Calculated properties

When Ba4SSe3 in Pmmm is calculated with DFT (r2SCAN), the E_f is -2.40 eV/atom. We ran hybrid DFT (HSE06) on AlSnSe2 in I4/mcm and found that its E_f is -0.66 eV/atom. We ran N12 on Sc2VZnN in P4/mmm and found that its E_f is -0.74 eV/atom. When TaNi6Cu in P-6m2 is calculated with SCAN+rVV10, the E_f is -0.10 eV/atom. We ran r²SCAN+SOC on Zr3In in P6_3/mmc and found that its E_f is -0.29 eV/atom. We ran DFT (LDA) on HfZrAl4 in F-43m and found that its E_f is -0.51 eV/atom. We ran PBEsol+D3(BJ) on AlAsSnSe in P3m1 (remark: doubtful: it relaxed to a cell whose proportions differ from the given one's by over 8%) and found that its E_f is -0.27 eV/atom. When ZrAgCu4 in F-43m is calculated with DFT (LDA), the E_f is -0.19 eV/atom.